Computed values

Experiment gives AlSb (F-43m) a smallest direct gap of 2.22 eV (300 K, optical). GW (G0W0 from PBE) gives wurtzite AlSb (#186) a computed lowest direct bandgap of 1.698 eV.

MS2 gives monoclinic In₂AlGaMg₂O₈ (Pm, No. 6) a computed lowest direct bandgap of 2.458 eV.

PW91 gives tetragonal TiPbO<sub>3</sub> a computed lowest direct bandgap of 2.800 eV.

PBE+D3(BJ) gives Al2SeS (P-6m2) (-0.75% biaxial strain in the (0001) plane) a computed lowest direct bandgap of 2.353 eV.